DFT results

When Ru3Al2Si (space group P4/mmm) is calculated with HSE06, the cell volume per atom is 12.8 Å³ per atom.
When Ba2PdAgC (space group P4/mmm) is calculated with PBEsol, the N(E) within ~0.2 eV of E_F is 0.511 states/eV per atom, the G_Hill is 24.37 GPa, the isotropic Young's modulus in the Voigt–Reuss–Hill (VRH) scheme is 63.46 GPa, the elastic modulus C11 is 91.25 GPa, the elastic modulus C12 is 20.26 GPa and the elastic modulus C13 is 19.22 GPa.
We ran LDA on Ta4Nb2Mo (space group Cmmm) and found that its cell volume per atom is 17.3 Å³ per atom.
When ordered Sc0.5Al0.5N (space group P3m1) (-1% biaxial strain in the (11-20) plane) is calculated with PBEsol, the E(ε) − E(0) is 1.772 meV/atom and the half-trace of the in-plane stress tensor (compression negative) is -2.163 GPa.